Computed values

compound & symmetry & system & method & remark & result \\
\hline
InGa$_3$SbAs$_3$ & #38 & - & r2SCAN & - & minimum optical phonon frequency ω$_{min}$ at the Γ point (imaginary modes negative) 48.39 1/cm \\
GaAlO$_3$ & #11 & lattice fixed to that of ScAlO$_3$ & PBEsol & - & minimum optical phonon frequency ω$_{min}$ at the Γ point (imaginary modes negative) 103.0 1/cm \\
MgCdZn$_2$O$_4$ & #160 & - & PET-MAD-S 1.6 (machine-learned potential) & - & minimum optical phonon frequency ω$_{min}$ at the Γ point (imaginary modes negative) 44.85 1/cm; Tr(κ$_L$)/3 at 300 K 17.34 W/(m K); in-plane (⊥ c) lattice thermal conductivity at 300 K 22.52 W/(m K); c-axis κ$_{lat}$ at 300 K 6.994 W/(m K); average κ$_L$ at 300 K (isotopically pure) 18.67 W/(m K) \\
2H-germanium & - & uniaxial [1-100] strain of +2%, laterally clamped & PBEsol & - & minimum optical phonon frequency ω$_{min}$ at the Γ point (imaginary modes negative) 50.43 1/cm \\
CsCd$_4$Bi$_3$ & #123 & - & r2SCAN & - & minimum optical phonon frequency ω$_{min}$ at the Γ point (imaginary modes negative) -32.58 1/cm \\
GaAl$_3$N$_2$P$_2$ & #156 & under biaxial strain of +4.5% in the (0001) plane, other dimensions fixed & vdW-DF2 & - & minimum optical phonon frequency ω$_{min}$ at the Γ point (imaginary modes negative) 91.01 1/cm \\
La$_3$AlO & #221 & - & MACE-MPA-0 (machine-learned potential) & - & minimum optical phonon frequency ω$_{min}$ at the Γ point (imaginary modes negative) 55.29 1/cm \\
indium & #166 & - & r2SCAN & - & minimum optical phonon frequency ω$_{min}$ at the Γ point (imaginary modes negative) 13.37 1/cm \\
Ca2Mn2Ge2C & C2/m & - & r2SCAN & doubtful: the run may have ended in a false, metastable or unconverged electronic or spin state & minimum optical phonon frequency ω$_{min}$ at the Γ point (imaginary modes negative) 109.6 1/cm \\
Cd2Zn2S3Se & Cmm2 & +1.2% uniaxial strain along [010] & r2SCAN & - & minimum optical phonon frequency ω$_{min}$ at the Γ point (imaginary modes negative) 53.56 1/cm; average electronic part of the relative permittivity 5.752; n$_{avg}$ (long-wavelength limit, mean over directions) 2.398 \\
cubic VFeSb & - & 2.5 GPa & MACE-MPA-0 (machine-learned potential) & - & minimum optical phonon frequency ω$_{min}$ at the Γ point (imaginary modes negative) 190.7 1/cm \\
B$_2$PAs & #26 & (001) in-plane biaxial strain of -1.2% & PET-OMat-S (machine-learned potential) & - & minimum optical phonon frequency ω$_{min}$ at the Γ point (imaginary modes negative) 139.6 1/cm \\
GeSi$_8$C & #160 & (10-10) in-plane biaxial strain of +1.5% & PBEsol & - & minimum optical phonon frequency ω$_{min}$ at the Γ point (imaginary modes negative) 69.29 1/cm \\
Cs$_2$HgI & #63 & - & PBEsol & - & minimum optical phonon frequency ω$_{min}$ at the Γ point (imaginary modes negative) 10.97 1/cm \\
AlBN$_2$ & #115 & 2.5 GPa & r2SCAN & - & minimum optical phonon frequency ω$_{min}$ at the Γ point (imaginary modes negative) 446.8 1/cm; Tr(κ$_L$)/3 at 300 K 108.9 W/(m K); in-plane (⊥ c) lattice thermal conductivity at 300 K 117.3 W/(m K); c-axis κ$_{lat}$ at 300 K 92.04 W/(m K); average κ$_L$ at 300 K (isotopically pure) 111.9 W/(m K) \\
VNbC$_2$ & #141 & - & PBEsol & - & minimum optical phonon frequency ω$_{min}$ at the Γ point (imaginary modes negative) 206.7 1/cm \\
YLaInSn & #216 & - & PET-OMat-S (machine-learned potential) & - & minimum optical phonon frequency ω$_{min}$ at the Γ point (imaginary modes negative) 100.8 1/cm \\
germania & #33 & - & PET-MAD-S 1.6 (machine-learned potential) & - & minimum optical phonon frequency ω$_{min}$ at the Γ point (imaginary modes negative) 89.49 1/cm \\
MgLaCu$_2$Ge$_2$ & #164 & - & PBEsol & - & minimum optical phonon frequency ω$_{min}$ at the Γ point (imaginary modes negative) 93.26 1/cm; phonon contribution to the basal-plane electrical resistivity at 300 K 22.78 μΩ·cm; ρ$_c$ (phonon-limited, 300 K) 21.94 μΩ·cm; total EPC strength λ 0.365; average distance an electron travels between collisions at 300 K 7.794 nm \\
PdNi$_2$Ge$_4$ & #166 & (0001) in-plane biaxial strain of +3% & r2SCAN & - & minimum optical phonon frequency ω$_{min}$ at the Γ point (imaginary modes negative) 61.06 1/cm \\
ScZrCdZn & #99 & - & MACE-MPA-0 (machine-learned potential) & - & minimum optical phonon frequency ω$_{min}$ at the Γ point (imaginary modes negative) 101.0 1/cm \\
Ti$_4$Zn & #139 & (100) in-plane biaxial strain of +1.2% & MACE-MPA-0 (machine-learned potential) & - & minimum optical phonon frequency ω$_{min}$ at the Γ point (imaginary modes negative) 104.9 1/cm \\
6H-cadmium(II) iodide & #156 & - & PET-OMAD-S+D3(BJ) (machine-learned potential) & - & minimum optical phonon frequency ω$_{min}$ at the Γ point (imaginary modes negative) 18.33 1/cm \\
TiHfO4 & I41/a & on the lattice of TiGeO4 & PBEsol & - & minimum optical phonon frequency ω$_{min}$ at the Γ point (imaginary modes negative) 66.70 1/cm \\